ordered Si0.5Ge0.25Sn0.25 [P2/m, no. 10], (1 0 0) facet, H-terminated 13.3 Å slab | DFT (r2SCAN) | ionisation energy 4.3 eV
Ti3WSi8 [C222], neutral Si vacancy (next to 5 Si, 3 Ti and 2 W), 24-atom cell, from the pure elements | DFT (r2SCAN) | formation energy 1.9 eV
Au3Sb2 [Pbam] | r2SCAN+SOC (remark: doubtful) | electronic density of states near the Fermi level (within about 0.2 eV) 0.342 states/eV per atom
ordered Sn0.0625Ge0.5625Si0.375 [R3m, no. 160], neutral Si vacancy (V_Si) (site 4 of 6), 48-atom cell, chemical potentials of the pure elements | DFT (r2SCAN) (remark: doubtful: a label or description may not fit the structure that was computed) | formation energy 1.3 eV
Cr3Fe3GeAs2 [P-62m, no. 189], (10-10) facet, 15.3-Å-thick slab | HISS | magnetic moment 2.0 μB/atom
Nb6SnS8 [P-3, no. 147], Cl atom occupying a S lattice site (Cl_S) (4-fold site), 1 in every 24 substituted | DFT (r2SCAN) | electronic density of states near the Fermi level (within about 0.4 eV) 0.220 states/eV per atom
RuPS [P2_1/c, no. 14], Se atom occupying a S lattice site (Se_S), 1 in every 12 substituted | r2SCAN+rVV10 | energy of substitution 0.7 eV
BaScTe3 [C2/m, no. 12], (0 0 1) facet, 8.1-Å-thick slab | hybrid DFT (HSE06) | theoretical smallest direct gap 1.083 eV